crystal  space group  case  functional  remark  ΔHf [eV atom⁻¹]
RhPt2Ga2  Cmmm  -  WC  doubtful: it includes the strain energy of another functional's geometry  -0.54
MnCoFe2  P4/mmm  1/1 superlattice  PET-OMat-S (machine-learned potential)  -  0.04